DFT results

According to r2SCAN, Mg5Si (Cmcm) has an atomic volume of 22.0 Å3/atom.
According to r2SCAN, Mg3MoN4 (C2/m) has an atomic volume of 10.0 Å3/atom.